First-principles data

Formula, Symmetry, Case, experiment, Method, Remark, Result
WMo3Te8, Pm, +1.5% biaxial strain in the (001) plane, -, PBE+D3(BJ), -, a 6.404 Å; lattice parameter b 3.520 Å; lattice parameter c 13.09 Å; ρ_calc 8.422 g/cm^3; mean nearest-neighbor separation 2.730 Å; shortest center-to-vertex distance in the Mo coordination polyhedron 2.694 Å
orthorhombic barium titanate, -, 3 GPa, "BaTiO3 (P4mm) at ambient pressure: electronic permittivity 5.8 (square of refractive index); BaTiO3 (orthorhombic, Amm2) at ambient pressure: refractive index 2.395 (at 589 nm, least principal value)", DFT-PBE, -, lowest zone-centre optic mode frequency (negative when imaginary) -80.14 cm⁻¹; mean high-frequency relative permittivity 5.824; long-wavelength refractive index n∞ averaged over polarisation directions 2.413
GeO4Sn, No. 65, -1% biaxial strain parallel to (001), -, DFT-PBEsol, doubtful, mean high-frequency relative permittivity 4.593
Co5Ni2Pt3, No. 156, -, -, EAM (force field), -, polycrystalline shear modulus in the Voigt-Reuss-Hill approximation 58.25 GPa; isotropic Young's modulus in the Voigt–Reuss–Hill (VRH) scheme 158.5 GPa; elastic constant C11 263.3 GPa; elastic constant C12 164.8 GPa; elastic constant C13 137.7 GPa; elastic constant C33 293.5 GPa
B1 indium nitride, -, -, -, DFT-PBEsol, -, density of states within about 0.2 eV of the Fermi energy 0.021 states/eV per atom; polycrystalline shear modulus in the Voigt-Reuss-Hill approximation 104.9 GPa; isotropic Young's modulus in the Voigt–Reuss–Hill (VRH) scheme 263.2 GPa; elastic constant C11 287.9 GPa; elastic constant C12 124.9 GPa; elastic constant C44 124.1 GPa
MgSe4Zn3, No. 156, -, -, DFT-PBEsol, -, elastic constant C13 37.02 GPa; elastic constant C33 108.7 GPa; elastic constant C44 18.37 GPa; Poisson's ratio (Voigt–Reuss–Hill average) 0.328; longitudinal wave speed cL in a polycrystal 4.347 km/s; shear sound speed (polycrystalline) 2.202 km/s
Pt3PdGeSi3, Pm, +3% biaxial strain in the (010) plane, -, PET-OMAD-S (machine-learned potential), -, volume per atom 15.4 A^3/atom
Hg (mercury), No. 191, -, -, DFT-PBEsol, -, density of states within about 0.4 eV of the Fermi energy 0.168 states/eV per atom